{"compound": "t-HfO2:Ca (P42/nmc) with 3.12% Ca on the cation sublattice and 1.56% charge-compensating V_O on the O sublattice", "system": "in-plane cell vectors of the polar phase's (111) plane scaled by -1% biaxial strain, own orientation of lowest energy, one special quasi-random Hf31CaO63 cell", "method": "r2SCAN+rVV10", "remark": "the tetragonal cell is distorted, and is tetragonal only on average", "average Bader charge per Ca atom [e]": 1.59, "average Bader charge per Hf atom [e]": 2.73, "average Bader charge per O atom [e]": -1.37}
{"compound": "P21/c monoclinic phase of Hf0.5Zr0.5O2 with Ca dopants at 3.12% of cation sites and charge-neutralizing O vacancies at 1.56% of sites", "system": "in-plane cell vectors of the polar phase's (001) plane scaled by -2% biaxial strain, own orientation of lowest energy, one special quasi-random Zr16Hf15CaO63 cell", "method": "r2SCAN+rVV10", "average Bader charge per Ca atom [e]": 1.56, "average Bader charge per Hf atom [e]": 2.71, "average Bader charge per Zr atom [e]": 2.67, "average Bader charge per O atom [e]": -1.35}